DFT results

## Ba3In5 (P63/mmc), neutral In vacancy (10-fold site), 32-atom cell, Ba-rich
r2SCAN+SOC results
formation energy: 0.66 eV

## CoCuAl (P3m1, #156), neutral missing Cu atom (VCu), 27-atom cell, from the pure elements
SevenNet-0 (machine-learned potential) results
formation energy: 1.07 eV

## RbAg3CdC6N6 (P312), neutral Cd-on-Ag antisite, 34-atom cell, from the pure elements
PBEsol+D3(BJ) results
remark: doubtful: it includes the strain energy of another functional's geometry
formation energy: 0.66 eV

## Hf2Zr2S5Te3 (P1), neutral S vacancy (site 2 of 5), 24-atom cell, from the pure elements
vdW-DF3-opt2 results
remark: doubtful: it includes the strain energy of another functional's geometry
formation energy: 4.00 eV

## CaGe₃S₄ (Pm, #6), neutral missing Ca atom (VCa), 32-atom cell, from the pure elements
rVV10 results
formation energy: 5.20 eV

## Y₂PtAl₆Ge₄ (R3̄m, #166), neutral Ge antisite on the Al site (GeAl) (next to 3 Ge and 1 Pt), 52-atom cell, from the pure elements
PET-OMat-S (machine-learned potential) results
formation energy: 0.86 eV

## CaAuAl₄Ge₂ (R3̄m, #166), neutral Ge antisite on the Au site (GeAu), 32-atom cell, from the pure elements
SevenNet-0 (machine-learned potential) results
formation energy: 1.61 eV

## Cd₃Zn₅Te₈ (R3m, #160), neutral Cd antisite on the Zn site (CdZn) (site 5 of 5), 48-atom cell, from the pure elements
r²SCAN results
formation energy: -0.02 eV

## La₂Ir₄CuSi₃ (P4̄m2, #115), neutral O at an interstitial site (Oᵢ), 30-atom cell, from the pure elements
r²SCAN results
formation energy: -2.28 eV

## Ag₂CdSnSe₄ (Pm, #6), neutral Sn antisite on the Cd site (SnCd), 32-atom cell, from the pure elements
HSE06 results
remark: doubtful: it includes the strain energy of another functional's geometry
formation energy: 0.16 eV

## Hf₃ZrC₂N₂ (P4mm, #99), neutral missing Hf atom (VHf) (site 3 of 3), 32-atom cell, from the pure elements
SCAN results
remark: doubtful: it includes the strain energy of another functional's geometry
formation energy: 3.96 eV

## BaAgAuSnSe₄ (C2, #5), neutral missing Ag atom (VAg), 32-atom cell, from the pure elements
HSE06 results
remark: doubtful: it includes the strain energy of another functional's geometry
formation energy: 0.82 eV

## Mo₄SSe₂Te₅ (Cm, #8), neutral missing Mo atom (VMo) (site 3 of 4), 24-atom cell, from the pure elements
HSE06 results
remark: doubtful: it includes the strain energy of another functional's geometry
formation energy: 3.97 eV

## BaCa (R3̄m, #166), neutral Kr at an interstitial site (Krᵢ), 32-atom cell, Ca-rich
r²SCAN results
formation energy: 1.75 eV

## Ga4Al3Sb7 (R3), neutral Sb vacancy (next to 3 Al and 1 Ga), 28-atom cell, from the pure elements
PBEsol results
formation energy: 3.18 eV

## Ba₂Pd₃In (R3̄m, #166), neutral In antisite on the Ba site (InBa), 24-atom cell, from the pure elements
r²SCAN results
formation energy: 0.06 eV

## ScNi₅Ga₇ (C2, #5), neutral missing Ga atom (VGa) (next to 7 Ga, 6 Ni and 1 Sc), 26-atom cell, from the pure elements
LDA results
remark: doubtful: it includes the strain energy of another functional's geometry
formation energy: 1.31 eV

## TiZr2TaSe8 (C2/m), neutral Se vacancy (site 3 of 4), 24-atom cell, from the pure elements
r2SCAN+D3(BJ) results
formation energy: 2.88 eV

## Ca₂HgBr₆ (C2/m, #12), neutral Hg self-interstitial (Hgᵢ), 27-atom cell, from the pure elements
r2SCAN+D4 results
remark: doubtful: it includes the strain energy of another functional's geometry
formation energy: 0.97 eV

## Sr₂CuF₆ (Cmce, #64), neutral missing Cu atom (VCu), 36-atom cell, from the pure elements
PBEsol results
formation energy: 3.24 eV

## La₅YSb₆ (C2/m, #12), neutral Sb self-interstitial (Sbᵢ), 36-atom cell, from the pure elements
HSE06 results
remark: doubtful: it includes the strain energy of another functional's geometry
formation energy: 2.52 eV

## Hf₂CoCu₃Al₂ (P3m1, #156), neutral missing Cu atom (VCu) (next to 3 Al, 1 Co, 3 Cu and 4 Hf), 32-atom cell, from the pure elements
r²SCAN results
formation energy: 1.52 eV

## HSbS2 (P-1), neutral S vacancy (next to 1 H), 32-atom cell, from the pure elements
r²SCAN results
remark: doubtful: it includes the strain energy of another functional's geometry
formation energy: 1.13 eV

## Y₂Sc₃AlN₆ (Pm, #6), neutral missing N atom (VN) (site 3 of 6), 24-atom cell, from the pure elements
PET-MAD-S 1.6 (machine-learned potential) results
formation energy: 4.27 eV